First-principles data

LAK on r²SCAN geometries run on amorphous InGaZnO4 (cooled at 3 K/ps), H atom (neighbours Ga at 1.52 Å (which has 3 O), Zn at 2.18 Å (4 O); nearest O at 2.04 and 2.60 Å) at an O vacancy holding one H (charge -1; as H on metal; the missing O was bonded to 1 In, 1 Ga and 2 Zn; nearest metals Ga at 1.2 Å, Ga at 1.7 Å, Ga at 2.8 Å, Zn at 3.0 Å and In at 3.3 Å) (remark: such values missed their lab check, which had only other elements; a learned potential made the glass; it may ionize in a larger cell; metals trap two of the electrons, and in HSE06 such forms are almost never as stable as charge +1) finished: ²H quadrupole coupling constant C_Q = 0.082 MHz, asymmetry parameter of the nuclear quadrupole interaction = 0.12